Simulation summary

| Formula | Symmetry | System | Method | Remark | Result |
|---|---|---|---|---|---|
| amorphous InGaZnO_x (In/Ga/Zn molar ratio 3/2/1) | - | O atom (bonded to 2 In and 1 Ga; 2.93 Å from the defect) at an O vacancy holding one H (charge -1; as H on metal; the missing O was bonded to 1 In, 1 Ga and 1 Zn; nearest metals In at 1.7 Å, Ga at 1.8 Å, Ga at 2.7 Å, Ga at 3.1 Å and In at 3.7 Å) | r²SCAN | not checked against measurements; a learned potential made the glass; metals trap two of the electrons, and in HSE06 such forms are almost never as stable as charge +1; includes a lasting rearrangement of the glass; without the cell's charged background, about 0.2 eV higher per unit of positive charge; with the core hole its sign may differ | O 1s XPS binding energy shift (initial-state approximation) referenced to the mean of all O sites in the defect-free film -0.38 eV; initial-state ΔBE(O 1s) vs. the same atom without the defect -0.20 eV |
| a single Co adatom on Al(111) with Bi in a quarter of its top layer | - | - | transition-state theory on RPBE | not checked against measurements; the adatom is metastable, as it's lower once it enters or rearranges the surface; the adatom is partly embedded, or the surface buckles under it; the added element's arrangement is assumed; the prefactor is assumed, and may be tenfold off | hopping rate per path in the easiest direction at 25 °C 15000 s⁻¹; hopping rate per path in the easiest direction at 100 °C 1e+06 s⁻¹; hopping rate per path in the easiest direction at 250 °C 1.3e+08 s⁻¹; hopping rate per path in the easiest direction at 400 °C 2.1e+09 s⁻¹ |
| reaction Si(OH)F2-OSi(OH)3 + HF + H3PO4 (aq, Si-O cleavage, SiO2 cluster model) | - | explicit solvation by 3 extra waters, 1 molar etchant in preassociated form, associative channel | PBE0-D3(BJ)/SMD//B3LYP-D4 | this method missed its lab check; the change with temperature is unreliable | per-bond log10 TST rate (rate in s⁻¹) for 1 M preassociated etchant at T = 80 °C 5.8; per-bond log10 TST rate (rate in s⁻¹) for 1 M preassociated etchant at T = 160 °C 4.9 |
| CH3CH2OH(ads) → CH2CH2OH(ads) + H(ads) on MeCp-covered Ru(0001) (1.9 MeCp/nm²) | - | A = 1.59 nm² | rev-vdW-DF2 | this method missed its lab check on clean surfaces' barriers; any barrier to entering the layer is left out | saddle-point energy with respect to the gaseous reactant 0.17 eV |
| first intermediate on the reaction path for Si–O cleavage by HF2⁻(aq) in SiO2 modeled as the Si(OSiH3)F2-OSiH3 cluster | - | 2 further explicit waters, etchant at 1 mol/L, associative path; at this point: adduct | ωB97M-V/SMD//B3LYP-D4 | - | WBI(Si–O_leaving) 0.66; central Si atomic charge (IAO) 1.99 e; net atomic charge of the leaving O from IAO population analysis -1.01 e |
| Ti-alloyed polar Pca2₁ HfO2 with Ti on 12.5% of cation sites | - | Hf28Ti4O64 SQS (one configuration), (111) film strained biaxially by -2%, collective polarization reversal with role reversal of polar and spacer layers | r²SCAN | the same calculation in r2SCAN+rVV10 missed its lab check; real films switch at far lower fields | ideal coercive field from the steepest point of the switching energy profile, forward 8.5 MV/cm; backward-switching intrinsic Ec, from the steepest gradient of the energy–polarization path 9.5 MV/cm |
| one S atom on free-standing monolayer 1H-MoS2 with O in place of one S of the upper face | - | at the penetration transition state | r²SCAN+rVV10 | bonds of the sheet break open; the guest pulls one of the sheet's atoms from its place; changing places with one of the sheet's atoms may be far easier | highest harmonic vibrational frequency of the guest (sheet fixed) 549 cm⁻¹; harmonic wavenumber ν̃ of the 2nd highest guest mode (rigid membrane) 498 cm⁻¹ |
| a-InGaZnO4 with 6.9 surface OH sites per nm² | - | band of the bend of OH bonded to Ga and In (mixed with the bend of OH bonded to two Zn; the 3rd highest in wavenumber of 3 such; one mode per cell) at the reacting site after the step O-H* + AlMe3 → O-AlMe2* + CH4, simulation cell of 1.2 nm² | r²SCAN+rVV10 | one small patch, and a learned potential made the glass; the product may have lower forms | portion of the band attributable to the stated motion 50 % |
| reaction SiHCl3* → SiHCl2* + Cl* on Si-terminated PtSi(011) (axes b < a < c) precovered with 3.8 CH3 per nm² | - | A = 1.58 nm² | rev-vdW-DF2 | the saddle is mainly another motion than the bond's breaking | dTS(Cl-Si), breaking bond 2.20 Å; TS imaginary mode frequency with a frozen slab (absolute value) 48 cm⁻¹; net Bader charge on the adsorbate in the activated complex -0.42 e; change in forward activation energy on including zero-point energy -0.02 eV |
| diffusion of the pair of substitutional Zn and a vacancy on Si sites in bulk MnP-type NiSi | - | - | GGA-PBEsol | not checked against measurements | migration energy 1.44 eV |
| C-for-O substitution with extra H near the interface of a-SiO2 capping a-InGaZnO4 (model 2) | - | distance from interface 1 into the amorphous InGaZnO4: 6.6 Å | HSE | one site in one model | net spin magnetic moment in charge state +1 0.00 Bohr magnetons |
| bilayer of a-HfO2 on top of a-In2O3 | - | In atom (bonded to 5 O at 2.08 to 2.31 Å and 1 S at 2.69 Å; bonded to the added S; 1.1 Å into the amorphous HfO2 from the interface) at an O vacancy with added S (charge +2; 2.6 Å into the amorphous HfO2 from the interface) in a stack | HSE | one small model of the interface; includes a wider rearrangement of the stack | ground-state intrinsic atomic orbital (IAO) charge on the indium atom 1.10 e |
| V2N (divanadium nitride) | #162 | Pt(V) | PBEsol on r²SCAN geometries | not checked against measurements | dissolution energy of Pt with elemental bulk Pt and V as reference states 3.20 eV |
| oxidative addition reaction PtCl2(CO) + H2S → PtH(SH)Cl2(CO) in the gas phase | - | - | PBE0-D3(BJ)//ωB97X-D3(BJ) | the same calculation in ωB97M-V missed its lab check on transition metals' reaction enthalpies; a species has a lower, rearranged form | 298 K reaction enthalpy -27.5 kJ/mol |
| α-cristobalite SiO2(101) slab with 4.9 single Si–OH groups per square nanometer of surface | - | reaction O-Al(iBu)2* + H2O → O-Al(iBu)(OH)* + isobutane (co-reactant's ligand exchange; following O-H* + Al(iBu)3 → O-Al(iBu)2* + isobutane; the grafted Al is bonded to one O and one OH of the surface), simulation cell of area 1.63 nm² | HSE06-D3(BJ)//r²SCAN+rVV10 with a ωB97M-V cluster correction | r2SCAN+rVV10 missed its lab check on barriers | Ea (from the adsorbed state) 0.85 eV; transition-state energy relative to the separated reactants -0.04 eV; Ea,rev (from adsorbed products) 1.35 eV |
| trigonal yttrium oxyfluoride | - | C(Y) | HSE | an unsure finite-size correction; the carriers may be the host's own; a charge may not be stable; the host's gap may be too narrow; this method missed its lab check | charge-state transition level (4-/5-) referenced to the VBM 6.32 eV; charge-state transition level (4-/5-) under the CBM 0.32 eV |
| amorphous InGaZnO_x (In/Ga/Zn molar ratio 5/1/6) | - | 21 O atoms (those within 4 Å of the defect) at an O vacancy with one H 3.3 Å away (charge -1; as H on metal; the missing O was bonded to 2 In and 2 Zn; the metals nearest to the vacant site are In at 1.6 Å, Zn at 1.8 Å, Zn at 2.0 Å, Zn at 2.3 Å and Zn at 3.6 Å) | r²SCAN | not checked against measurements; a learned potential made the glass; it may ionize in a larger cell; metals trap two of the electrons, and in HSE06 such forms are almost never as stable as charge +1; without the cell's charged background, about 0.2 eV higher per unit of positive charge | average initial-state O 1s core-level binding energy shift relative to the same atoms in the defect-free structure -0.04 eV |
| reaction Rh(MeCp)(chd)* → Rh(MeCp)* + chd* on Rh(211) precovered with 7.9 NH per nm² | - | 1.78 nm² cell, chd: 1,3-cyclohexadiene | harmonic transition-state theory on RPBE//rev-vdW-DF2 | DFT didn't follow the whole path; may be too fast, as any rise to the separated fragments isn't counted | base-10 logarithm of the reaction probability per incident gas molecule at 300 °C, if not blocked by the layer -28.8 |
| β-gallium oxide | #12 | Mo(Ga), charge +2, spin 1/2, on the Ga site with 6 O at a mean 2.00 Å, about Cs symmetry, nucleus: O with 3 Ga at 1.91 to 2.11 Å and 1 Mo at 2.09 Å, 2.09 Å from the atom with the most spin, mean of 2 alike | HSE | - | ¹⁷O Fermi contact term -0.03 MHz; anisotropic part b of the ¹⁷O hyperfine interaction (A∥ = a_iso + 2b) -3.45 MHz; e²qQ/h for ¹⁷O -2.20 MHz; quadrupole asymmetry parameter 0.28; Voronoi spin population of the atom 0.029 electrons; local p-channel spin population (PAW-sphere projection) 0.008 electrons |
| amorphous InGaZnO_x (In/Ga/Zn molar ratio 1/4/1) | - | O atom (bonded to 2 In and 1 Ga; 2.93 Å from the defect) at an O vacancy (charge 0; the missing O was bonded to 2 Ga and 1 Zn; nearest metals Ga at 1.6 Å, Zn at 1.7 Å, Ga at 2.2 Å, Ga at 2.6 Å and In at 3.3 Å) | LAK on r²SCAN geometries | such values missed their lab check; a learned potential made the glass | C_Q (e²qQ/h) of ¹⁷O 5.56 MHz |
| one zinc atom incorporated on the scandium sublattice in the outermost plane of the scandium-terminated (010) face of ScSi | - | cell axes ordered c < a < b | rev-vdW-DF2 | - | height of Zn relative to the top atomic plane of the clean surface -0.35 Å; Zn offset from the lattice site 0.35 Å; distance between Zn and the closest Si atom 2.67 Å; distance between Zn and the closest Sc atom 2.91 Å; q_Bader(Zn) 0.12 e; max. host atom displacement 0.06 Å |
| ZrSi2 (zirconium disilicide) | #63 | Ni(Zr) | r²SCAN | not checked against measurements | dissolution energy of Ni with elemental bulk Ni and Zr as reference states 2.88 eV |
| aqueous conversion of [Te(C4H4O6)(OH)2] (seesaw, singlet, ligand bound by 1 alcohol O and 1 carboxyl O, protonated at alcohol O and carboxyl O) to [Te(C4H4O6)(OH)2(H2O)2] (octahedral, singlet, ligand bound by 1 alcohol O and 1 carboxyl O, protonated at alcohol O and carboxyl O) | - | balanced by liquid water; ligand, in any protonation state: L-tartrate | ωB97M-V/SMD//B3LYP-D4 with no outer waters | not checked against measurements | standard ΔG at 25 °C 19.3 kJ/mol |
| shorted metal-ferroelectric-metal structure of Pca2_1 ZrO2(111) with Ru(0001) as top and bottom electrodes | - | 6 cation planes thick, hcp Ru strained to fit the film, abrupt single-domain model, polarization counted from cubic fluorite, with 1/2 O removed for each outermost cation at its top interface, polarized away from the top interface | HSE06 band edges on the r²SCAN+rVV10 line-up | this method missed its lab check | conduction-band offset from the electrode Fermi level (P away from the interface) 1.84 eV; Φn (P pointing toward the interface) 2.24 eV; Φp (P pointing away from the interface) 3.65 eV; Φp (P pointing toward the interface) 3.25 eV |
| amorphous Al2O3 surface with OH at an areal density of 7.2 nm⁻² | - | N atom (bonded to 2 C and Zr) of intact adsorbed ZrCp(NMe2)3, areal coverage of 0.45 per square nanometer | r²SCAN on r²SCAN+rVV10 geometries | one small patch, and a learned potential made the glass; the surface is metastable, as it has a lower form; at best metastable, as a reacted form is lower; a bond of the surface opens | ground-state QTAIM charge of N -1.27 e; Q_Bader of N (final state, incl. core-hole charge) -1.20 e; Bader electrons gained by the adsorbate upon core-hole creation (overestimates the charge transfer) 0.09 |
| the reaction Hf(NH3)Cp2Cl2* → Hf(NH3)Cp2Cl* + Cl* on Hf/N-terminated HfN(100) | - | - | RPBE//rev-vdW-DF2 | this method puts whole depositions too far uphill | ΔrE for separately adsorbed species -0.90 eV |
| clean (100) face of silicon with p(2×2)-ordered buckled dimers | - | band of the Hf-Cl stretch of Cl bonded to Hf (mixed with the motion of the slab's own bonds; the lower in wavenumber of 2 such; 2 modes per cell) at the reacting site before the step HfCl3* → HfCl2* + Cl* (earlier: HfCl4 dissociates at its bond to Cl), simulation cell of 1.2 nm² | r²SCAN+rVV10 | not checked against measurements; less sure, as it couples to atoms that were held | absolute IR intensity A per cell (E-field perpendicular to the surface) 3.1 km/mol |
| Si2H6 adsorbed on Si-terminated IrSi(011) (axes b < a < c) precovered with 4.4 PF3 per nm² | - | A = 1.57 nm² | RPBE//rev-vdW-DF2 | the same calculation in rev-vdW-DF2 missed its lab check on clean surfaces | chemisorption or physisorption energy (negative if bound) 0.17 eV |
| bare TiN(100) surface | - | ordered monolayer of the carboxylic acid C13H23F3O2 (R-COOH → RCOO* + ½ H2, R = 12,12,12-trifluorododecyl), Γ = 3.2 molecules nm⁻², 2/cell | rev-vdW-DF2 | this kind of calculation missed its lab check | d_SAM (top uncoated-surface atom to top adsorbate atom, excl. H) 12.6 Å |
| amorphous In-Ga oxide (In:Ga = 1:1) | - | O atom (bonded to 2 In and 1 Ga; 3.33 Å from the defect) at an O vacancy (charge +2; the missing O was bonded to 1 In and 2 Ga; nearest metals Ga at 1.7 Å, Ga at 1.8 Å, In at 2.1 Å, Ga at 2.9 Å and Ga at 3.2 Å) | LAK on r²SCAN geometries | such values missed their lab check; a learned potential made the glass; includes a lasting rearrangement of the glass | C_Q (e²qQ/h) of ¹⁷O 4.49 MHz |
| GaAs (gallium arsenide) | - | Zn(Ga)-V(As) associate, charge -1, spin 1/2, about Cs symmetry, nucleus: As with 4 Ga at 2.45 to 2.49 Å, 2.49 Å from the atom with the most spin | HSE | this charge is never the stable one | eQV_zz/h at the ⁷⁵As nucleus 22.7 MHz; quadrupole asymmetry parameter 0.52; Voronoi spin population of the atom 0.055 electrons; local s-channel spin population (PAW-sphere projection) 0.006 electrons; local p-channel spin population (PAW-sphere projection) 0.021 electrons; integrated d spin density inside the atomic PAW sphere 0.002 electrons |
| amorphous indium-gallium oxide (1:5 In:Ga) | - | Ga atom (bonded to 4 O; 3.78 Å from the defect) at an O vacancy with one H 3.2 Å away (charge -1; as H on metal; the missing O was bonded to 3 Ga; the metals nearest to the vacant site are Ga at 1.6 Å, In at 1.8 Å, Ga at 2.1 Å, Ga at 3.1 Å and Ga at 3.4 Å) | LAK on r²SCAN geometries | such values missed their lab check; a learned potential made the glass; metals trap two of the electrons, and in HSE06 such forms are almost never as stable as charge +1 | nuclear quadrupole coupling constant C_Q of ⁷¹Ga -16.9 MHz |